amorphous InGaZnO4 of low density (5.53 g/cm³), O atom (of a hydroxyl; neighbours Zn at 1.99 Å (which has 4 O), Ga at 2.07 Å (5 O), In at 2.22 Å (3 O); H at 0.970 Å; 0.97 Å from the defect) at interstitial H (charge -1; as a hydroxyl; nearest metals Zn at 2.5 Å, Ga at 2.6 Å, In at 2.7 Å, Zn at 2.8 Å and Ga at 3.0 Å) / r²SCAN ΔSCF (remark: a learned potential made the glass; the structure isn't a minimum in HSE06; metals trap two of the electrons, and in HSE06 such forms are almost never as stable as charge +1; includes a lasting rearrangement of the glass; without the cell's charged background, about 0.2 eV higher per unit of positive charge) / XPS chemical shift ΔE_b of the O 1s level relative to its mean in the defect-free film 2.20 eV